Computed values

[PBE0-D3(BJ)] gaseous Zn(OiPr)2: permanent dipole moment = 1.53 D, HOMO energy level = -7.41 eV, theoretical HOMO–LUMO gap = 6.80 eV, zero point energy = 513.1 kJ/mol, standard entropy S° at 298 K = 463 J/(mol K), harmonic wavenumber of the strongest infrared band = 1193 cm⁻¹
[ωB97M-V without VV10//ωB97X-D3(BJ)] gaseous Ti(NEtMe), name: (ethylmethylamido)titanium (remark: a ground state's spin is unsure): total dipole moment = 0.43 D
[scalar-relativistic r2SCAN] an isolated pair of neutral Cl and Ti atoms, lowest electronic state found, positive if the Ti end is positive: dipole moment at a separation of 0.2 Å = -1.05 D, dipole moment at a separation of 0.25 Å = -1.54 D, dipole moment at a separation of 0.3 Å = 0.86 D, dipole moment at a separation of 0.35 Å = 0.55 D, dipole moment at a separation of 0.4 Å = 0.82 D, dipole moment at a separation of 0.45 Å = 5.23 D
[PBE0-D3(BJ)] gaseous SeCl2: permanent dipole moment = 1.07 D, HOMO energy level = -7.01 eV, theoretical HOMO–LUMO gap = 4.31 eV, zero point energy = 6.0 kJ/mol, standard entropy S° at 298 K = 295 J/(mol K), harmonic wavenumber of the strongest infrared band = 414 cm⁻¹
[PBE0-D3(BJ)] gaseous Mg(acnac)2, acnac: 4-methylamino-3-penten-2-onato: permanent dipole moment = 2.77 D, HOMO energy level = -5.82 eV, theoretical HOMO–LUMO gap = 5.01 eV, zero point energy = 806.4 kJ/mol, standard entropy S° at 298 K = 611 J/(mol K), harmonic wavenumber of the strongest infrared band = 1573 cm⁻¹
[ωB97X-D3(BJ)] gaseous IrH(C2H4)(CH3O)Cp: permanent dipole moment = 3.72 D
[scalar-relativistic r2SCAN] two-atom system of uncharged Lu and W in free space, lowest-lying state found, taken as positive with the positive pole at W: dipole moment at a separation of 0.4 Å = -0.82 D, dipole moment at a separation of 0.45 Å = 0.84 D, dipole moment at a separation of 0.5 Å = -0.73 D, dipole moment at a separation of 0.6 Å = 0.15 D, dipole moment at a separation of 0.7 Å = 0.27 D, dipole moment at a separation of 0.8 Å = 0.31 D
[rev-vdW-DF2] gaseous CuC3F5O2, the monomer of Cu4(C3F5O2)4 (C3F5O2 has SMILES O=C([O-])C(F)(F)C(F)(F)F), from the crystal with space group P-1, 2 formula units per primitive cell, an ordered model of a disordered crystal (remark: the crystal's bond lengths may be wrong, to judge by measurements): total dipole moment = 4.79 D, lowest harmonic vibrational wavenumber = 12 cm⁻¹
[ωB97M-V without VV10//ωB97X-D3(BJ)] gaseous SnCl2(OMe2), name: dichloro(dimethyl ether)tin: total dipole moment = 4.99 D
[ωB97M-V without VV10//ωB97X-D3(BJ)] gaseous CoH(CO), name: carbonylhydridocobalt: total dipole moment = 2.44 D
[PBE0-D3(BJ)] gaseous ZrCp2F2: permanent dipole moment = 3.09 D, HOMO energy level = -6.97 eV, theoretical HOMO–LUMO gap = 6.09 eV, zero point energy = 455.2 kJ/mol, standard entropy S° at 298 K = 456 J/(mol K), harmonic wavenumber of the strongest infrared band = 822 cm⁻¹
[scalar-relativistic r2SCAN] two-atom system of uncharged Na and Mo in free space, lowest-lying state found, taken as positive with the positive pole at Mo: dipole moment at a separation of 1.1 Å = -1.27 D, dipole moment at a separation of 1.2 Å = -1.18 D, dipole moment at a separation of 1.3 Å = -1.14 D, dipole moment at a separation of 1.4 Å = -1.08 D, dipole moment at a separation of 1.5 Å = -0.98 D, dipole moment at a separation of 1.6 Å = -2.52 D
[rev-vdW-DF2] gaseous Hf(mmp)2(OtBu)2, from the crystal with space group P212121, 4 formula units per primitive cell, an ordered model of a disordered crystal: total dipole moment = 2.36 D, ⟨Hf–O⟩ = 2.116 Å
[PBE0-D3(BJ)] gaseous BF3: permanent dipole moment = 0.00 D, HOMO energy level = -12.24 eV, theoretical HOMO–LUMO gap = 11.96 eV, zero point energy = 32.9 kJ/mol, standard entropy S° at 298 K = 255 J/(mol K), harmonic wavenumber of the strongest infrared band = 1481 cm⁻¹
[PBE0-D3(BJ)] gaseous Ca(OMe)2: permanent dipole moment = 0.78 D, HOMO energy level = -6.47 eV, theoretical HOMO–LUMO gap = 5.21 eV, zero point energy = 212.4 kJ/mol, standard entropy S° at 298 K = 372 J/(mol K), harmonic wavenumber of the strongest infrared band = 1193 cm⁻¹
[scalar-relativistic r2SCAN] two-atom system of uncharged Ta and Bi in free space, lowest-lying state found, taken as positive with the positive pole at Bi: dipole moment at a separation of 1.6 Å = -0.02 D, dipole moment at a separation of 1.8 Å = -1.26 D, dipole moment at a separation of 2 Å = -2.40 D, dipole moment at a separation of 2.2 Å = -3.03 D, dipole moment at a separation of 2.4 Å = -3.38 D